* clean Cu(111), reaction Hf(NMe2)4 → C8H23HfN4* + H* (by C-H scission; Hf(NMe2)4 = tetrakis(dimethylamido)hafnium) at a full inhibitor layer of 1,3-diisopropylimidazol-2-ylidene (bound by IiPr → IiPr*; 1.3 per nm²), 1.48 nm² cell: optB88-vdW//r2SCAN+rVV10 (remark: not checked against measurements) transition-state energy (relative to the separated reactants) 0.42 eV, activation barrier (from the adsorbed state) 1.56 eV, reaction energy (from the separated reactants to the adsorbed products) 0.23 eV
* amorphous SiO2 with 4.1 OH per nm², bis(hexafluoroacetylacetonato)copper adsorbed on a full inhibitor layer of (dimethylamino)trimethylsilane (bound by SiMe3(NMe2) + H* → SiC3H9* + C2H7N; 2.8 per nm²), less one molecule per cell,, 1.45 nm² cell: ωB97M-V//r2SCAN+rVV10 (remark: not checked against measurements; one patch of a glass that a learned potential made; the slab has a lower form) molecular adsorption energy (negative if bound) -1.03 eV
* bare Ru(0001) versus amorphous SiO2 with 4.1 Si-CH3 per nm², initial uptake of (1-ethyl-1,4-cyclohexadiene)(ethylbenzene)ruthenium with no inhibitor, precursor at 10 Pa: transition-state theory on optB88-vdW//r2SCAN+rVV10 (no better than guessing on published processes) (remark: r2SCAN+rVV10 missed its lab check on sticking probabilities; first steps on ideal surfaces, not a film's selectivity; one patch of a glass that a learned potential made; the slab may have a lower form; this approach missed its lab check on selectivity; uptake on Ru(0001) may be too high; uptake on methylated SiO2 is rough) log10 of the uptake rate on Ru(0001) over that on methylated SiO2 (150 °C) 31.1, log10 of the uptake rate on Ru(0001) over that on methylated SiO2 (250 °C) 26.6, log10 of the uptake rate on Ru(0001) over that on methylated SiO2 (350 °C) 23.6
* amorphous Ta2O5 at an OH density of 4.7 per nm² with adsorbed Ru(chd)(CO)2*, formed by loss of CO from Ru(chd)(CO)3, reaction Ru(chd)(CO)2* + H2 → Ru(chd)(CO)(H2)* + CO, 1.27 nm² cell, gas at 10 Pa: transition-state theory on ωB97M-V//r2SCAN+rVV10 (remark: not checked against measurements; one patch of a glass that a learned potential made; the ligand could probably leave far faster unaided; the precursor's own reaction is doubtful; the slab has a lower form; with estimated vibrations) log10 of the rate constant of the reaction from the adsorbed state in s⁻¹ (250 °C) -2.8
* (2×1)-O/W(110) with 1/2 ML of O at 3-fold sites, inhibitor layer of aniline (bound by aniline → C6H6N* + ½ H2), 1.70 nm² cell: r2SCAN+rVV10 (remark: this method missed its lab check on layers' densities and losses) saturation coverage (until sites run out or further molecules gain over 0.6 eV less than the first) 3.5 molecules per nm²
* amorphous HfO2 with 6.7 OH per nm², tetraisopropoxohafnium adsorbed, 2.39 nm² cell: optB88-vdW//r2SCAN+rVV10 (remark: not checked against measurements; one patch of a glass that a learned potential made) molecular adsorption energy (negative if bound) -3.36 eV
* 4H-SiC(0001), with one H on each top Si atom, reaction Si-H* + Hf(MeCp)2Me(OMe) → Si-OMe* + HfH(MeCp)2Me (Hf(MeCp)2Me(OMe) = methoxo(methyl)bis(methylcyclopentadienyl)hafnium), 0.98 nm² cell, gas at 10 Pa: transition-state theory on optB88-vdW//r2SCAN+rVV10 (remark: r2SCAN+rVV10 missed its lab check on sticking probabilities; a lower path may exist; on the hexagonally stacked one of this polytype's two terraces; with estimated vibrations) log10 of the net rate per site in s⁻¹, ignoring competing reactions (150 °C) -27.4, log10 of the net rate per site in s⁻¹, ignoring competing reactions (250 °C) -23.2, log10 of the net rate per site in s⁻¹, ignoring competing reactions (350 °C) -20.3, log10 of the net rate per site in s⁻¹, ignoring competing reactions (450 °C) -18.2
* clean (100) surface of TiN, reaction AlHMe2 → C2H6Al* + H* (by C-H scission, on the surface's metal atoms; AlHMe2 = hydridodimethylaluminium) at a full inhibitor layer of butanethiol (bound by BuSH → C4H9S* + ½ H2; 5.6 per nm²), 1.78 nm² cell: optB88-vdW//r2SCAN+rVV10 (remark: not checked against measurements; an unconfirmed saddle; other bonds change too; the inhibitors move aside, over an unknown barrier; the reference layer relaxed to a lower form) transition-state energy (relative to the separated reactants) 1.75 eV, shift of the transition-state energy by the inhibitor (inhibited less uninhibited surface, each at its best site) 2.22 eV
* clean Ru(0001), reaction [C4H6O2]H* + RuO4 → [C4H6O2]ORuO2(OH)* at a full inhibitor layer of butanoic acid (bound by nPrCOOH → C4H7O2* + ½ H2; 6.3 per nm²), less one molecule per cell,, 1.57 nm² cell, gas at 10 Pa: transition-state theory on rev-vdW-DF2//r2SCAN+rVV10 (remark: not checked against measurements; an unconfirmed saddle; the adsorbed precursor is ionized, so this holds only at about one per cell; with estimated vibrations) log10 of the rate constant of the reaction from the adsorbed state in s⁻¹ (250 °C) -2.9
* non-crystalline TiO2 with 4.1 OH nm⁻², on which O-H* + MoOCl4 → O-MoOCl3* + HCl has taken place, H2 adsorbed, 1.46 nm² cell: transition-state theory on rev-vdW-DF2//r2SCAN+rVV10 (remark: not checked against measurements; one patch of a glass that a learned potential made) log10 of the rate constant of molecular desorption in s⁻¹ (150 °C) 12.8, log10 of the rate constant of molecular desorption in s⁻¹ (250 °C) 12.8, log10 of the rate constant of molecular desorption in s⁻¹ (350 °C) 12.7, log10 of the rate constant of molecular desorption in s⁻¹ (450 °C) 12.6
* amorphous WO3 slab with a surface OH density of 4.1 per nm², modeling the native oxide on tungsten, reaction O-H* + Mo(cht)(CO)3 → O-Mo(CO)3(cht·H)* (Mo(cht)(CO)3 = tricarbonyl(cycloheptatriene)molybdenum), 1.46 nm² cell: r2SCAN+rVV10 (remark: one patch of a glass that a learned potential made) Bader charge of the reacting O atom at the transition state -1.03 e, Bader charge of the reacting H atom at the transition state 0.42 e, Bader charge of the reacting Mo atom at the transition state 1.41 e, Bader charge of the reacting C atom at the transition state -0.25 e
* CoSi2(111) terminating in a Si-Co-Si sandwich layer, without adsorbates, reaction HfCl4 → HfCl3* + Cl* at a full inhibitor layer of butanethiol (bound by BuSH → C4H9S* + H*; 3.6 per nm²), less one molecule per cell,, 1.10 nm² cell, gas at 10 Pa: transition-state theory on optB88-vdW//r2SCAN+rVV10 (remark: not checked against measurements; from a constrained structure, not a true saddle; the product can fall back, so it assumes a further step that takes 1 s; the top may be a constrained point on the way into the layer; with estimated vibrations) log10 of the net rate per site in s⁻¹, ignoring competing reactions (150 °C) -4.5, log10 of the net rate per site in s⁻¹, ignoring competing reactions (250 °C) -6.1, log10 of the net rate per site in s⁻¹, ignoring competing reactions (350 °C) -7.2